First-principles data

Formula; Space group; Case; experimental value; Theory; Remark; Result
3C-SiC; F-43m; +2% uniaxial strain along [110], other dimensions held; unstrained SiC (zincblende, F-43m): electron mass 0.31 m_e; PBE+D3(BJ); doubtful: the result may have an error that comes from the set-up or the analysis; electron band mass 0.29 m0
Ti2Li; I4/mmm; -; -; PBE+SOC; -; "DOS near EF (about ±0.2 eV) 0.774 states/eV per atom; mean Fermi velocity ⟨vF⟩ 3.045 10⁵ m/s"
potassium tetrabromopalladate (K2PdBr4); P4/mmm; +1% uniaxial deformation along [001]; -; SCAN; doubtful; hole effective mass mh* harmonically averaged over directions 3.432 m0
RuCu; P-6m2; -; -; LDA; -; mean atomic volume 12 Å^3/atom
CdO; Fm-3m; at 4 GPa; -; PBE; -; DOS near EF (about ±0.2 eV) 0.035 states/eV per atom
hcp titanium; -; external pressure of 10 GPa; -; PBE; -; "DOS near EF (about ±0.2 eV) 1.006 states/eV per atom; mean Fermi velocity ⟨vF⟩ 2.703 10⁵ m/s"
rock salt rubidium iodide; -; -; shear modulus 4.99 GPa (rock salt, 295 K, Hill average of measured single-crystal constants, ultrasonic pulse), Young's modulus 13 GPa (polycrystal, 298 K), C11 25.4 GPa (rock-salt), C12 3.7 GPa (NaCl structure, single crystal, 298 K, adiabatic, ultrasonic); PBEsol; -; "hole effective mass mh* harmonically averaged over directions 1.055 m0; G_Hill 5.30 GPa; polycrystalline Young's modulus (Hill) 13.71 GPa; C11 27.36 GPa; C12 2.93 GPa"
Rb2PtC2; P-3m1; keeping the Cs2PtC2 lattice; -; PBEsol; -; "mean NN distance 2.217 Å; average distance from the Rb site to its 9 nearest neighbors 3.508 Å"